Computed values

crystal, symmetry, functional, computed band gap Eg [eV]
tetragonal TiMo5, P4/mmm, PBE, 0.00